DFT results

Formula; Symmetry; System; Theory; Result
TiTaSi2; Pm, no. 6; P = 5 GPa; r2SCAN; density of states N(E) averaged over approximately EF ± 0.4 eV 0.481 states/eV per atom
IrPtGeSi; P21/m, no. 11; under uniaxial strain of -4.5% in the [010] direction; MACE-MPA-0 (machine-learned potential); "E_strain 13.23 meV per atom; tension-positive uniaxial stress -5.902 GPa"
SnPtS2Se2; -; nanosheet, uniaxial strain εyy = +2%, y in-plane and ⊥ shortest lattice vector; GLLB-SC; average electron effective mass 0.50 m_e
ordered Hf0.5Zr0.5Mn2; P63mc, no. 186; without spin polarization; PBE; "density of states N(E) averaged over approximately EF ± 0.4 eV 1.383 states/eV per atom; E − EFM (FM-initialized reference) 12.23 meV per Mn atom"